polar o-Hf0.75Zr0.25O2 with 12.5% of the cations replaced by Gd and 3.12% of the O sites left vacant as compensation, fully relaxed, single Hf21Zr7Gd4O62 SQS; r²SCAN (remark: not checked against measurements); lattice constant a 5.281 Å; lattice constant b 5.087 Å; lattice constant c 5.141 Å
V–O bond cleavage in VO(OH)2-OVO(OH)2 (a cluster model of V2O5) by HF2⁻ in aqueous solution, 3 extra explicit H2O, [etchant] = 1 M, incoming ligand coordinates to the metal first; LC-ωPBE-D3(BJ)/SMD//B3LYP-D4 (remark: this method missed its lab check; includes the metal's uptake of water; the metal may hold too few waters; forms with a further bridge, which can be much lower, were left out); Gibbs energy of the first transition state relative to the separated reactants (V-F forms and H transfer, 25 °C) 35.9 kJ/mol; Gibbs energy of the first intermediate relative to the separated reactants (with the bond whole and a new group other than water on the metal, 25 °C) -8.5 kJ/mol; Gibbs energy of the second intermediate relative to the separated reactants (with the bond whole and a new group other than water on the metal, 25 °C) -1.9 kJ/mol; Gibbs energy of the third intermediate relative to the separated reactants (with the bond whole and a new group other than water on the metal, 25 °C) 11.9 kJ/mol
(001) face of silicon (2×1 structure, rest of the surface covered with Cl), band of the symmetric Si-Cl stretch of Cl bonded to Si (mixed with the Si-Si stretch of SiH bonded to two Cl and Si; one mode per cell) at the reacting site after the step SiHCl3(g) → SiHCl2* + Cl* (at the two atoms of one dimer (bare Si and bare Si)), cell covering 2.4 square nanometres; PBEsol (remark: the product may have lower forms); mean length of the stretching bonds 2.044 Å
1 ML H(fcc)/Ru(0001), Al atom (in a molecule with no bond to the surface; bonded to O and 2 C) of intact adsorbed AlMe2(OiPr), adsorbate coverage of 0.99 per nm²; RPBE ΔSCF on r2SCAN+rVV10 geometries (remark: its lab check passed, but had no case like this; its calibration, in a metal, may not carry over; at best metastable, as a reacted form is lower; a charge-transfer final state, so the main line may lie higher); core-level Al 2p3/2 binding energy (from the Fermi level, calibrated to one measured line) 72.90 eV
aqueous reaction Si(NH2)2(OH)-NH2 + HF + H3PO4 (Si–N cleavage, silicon nitride cluster model), 3 additional explicit water molecules, 1 M preassociated etchant, associative pathway; ωB97M-V/SMD//B3LYP-D4 (remark: this method missed its lab check); Gibbs energy of the reactant complex relative to the separated reactants (25 °C) -19.3 kJ/mol; Gibbs energy of the first transition state relative to the separated reactants (Si-F forms and H transfer, 25 °C) -8.2 kJ/mol; Gibbs energy of the first intermediate relative to the separated reactants (adduct, 25 °C) -54.7 kJ/mol; Gibbs energy of the second intermediate relative to the separated reactants (adduct, 25 °C) -34.4 kJ/mol; Gibbs energy of the third intermediate relative to the separated reactants (adduct, 25 °C) -97.8 kJ/mol; Gibbs energy of the fourth intermediate relative to the separated reactants (adduct, 25 °C) -67.5 kJ/mol
4H-SiC in P63mc, B on C's site next to a vacancy of C, on the quasi-cubic site of C and the quasi-cubic site of C, net spin 1 μB at charge 0 and 0 μB at charge -1; r2SCAN + one-dimensional multiphonon theory with HSE06 coupling (remark: such values missed their lab check badly, and real capture can be far faster); direct multiphonon capture cross-section at 300 K (electron capture at charge 0) 1.1e-16 cm²
amorphous ternary oxide containing gallium and zinc in a mole ratio of 1 to 2, Zn atom (bonded to 4 O; 2.54 Å from the defect) at interstitial H (charge -1; as a hydroxyl; nearest metals Zn at 2.2 Å, Zn at 2.4 Å, Zn at 2.4 Å, Zn at 2.5 Å and Zn at 2.6 Å); LAK on r2SCAN geometries (remark: such values missed their lab check; a learned potential made the glass; metals trap two of the electrons, and in HSE06 such forms are almost never as stable as charge +1; includes a lasting rearrangement of the glass); quadrupole coupling C_Q of ⁶⁷Zn 36.8 MHz
RuO2(101)/PbZr0.5Ti0.5O3(001)/RuO2(101) capacitor (P4mm film, O-terminated electrodes) under short-circuit conditions, 11 cation planes thick, ending in (Zr,Ti)O2, ordered alloy, rutile RuO2 strained to fit the film, abrupt single-domain model; PBEsol on r2SCAN+rVV10 geometries (remark: the same calculation in r2SCAN+rVV10 missed its lab check; the electrode is strained by up to 5.5%; an electrode reconstructed; sensitive to spin; includes any change in the interface's bonding); change in the electron barrier on polarization switching (pointing away from the electrode minus toward it) 1.04 eV
a Wulff-shaped particle of rock salt (Fm-3m) ZnO, with water at a chemical potential of -1.5 eV from a free molecule's energy at 0 K, from bulk and surface energies alone; LDA on r2SCAN+rVV10 geometries (remark: the same calculation in r2SCAN+rVV10 missed its lab check; rough under about 2 nm); equivalent sphere diameter below which it is more stable than the wurtzite (P63mc) phase (at that phase's density) 0.73 nm
amorphous In-Ga oxide (In:Ga = 1:2), O atom (bonded to 3 Ga at 1.82 to 1.95 Å), defect-free, quenched sample 7; r²SCAN (remark: such values missed their lab check; a learned potential made the glass); quadrupole coupling C_Q of ¹⁷O 5.43 MHz; field-gradient asymmetry η 0.43
Al3Hf in No. 139, isolated [110] nanowire with a diameter of 1.28 nm, made, D0_22, 42-atom repeat unit (Al31Hf11); r²SCAN; density of states at the Fermi level 0.634 states/(eV atom)
amorphous In-Ga-Zn oxide (In:Ga:Zn = 5:1:6), O atom (bonded to 1 In and 3 Zn; 2.61 Å from the defect) at an O vacancy holding two H (charge 0; as two H on metals; the missing O was bonded to 1 In and 2 Zn; nearest metals Zn at 1.9 Å, In at 2.1 Å, Zn at 2.1 Å, Zn at 2.8 Å and Zn at 3.0 Å); LAK on r2SCAN geometries (remark: such values missed their lab check; a learned potential made the glass; includes a lasting rearrangement of the glass); quadrupole coupling C_Q of ¹⁷O -1.75 MHz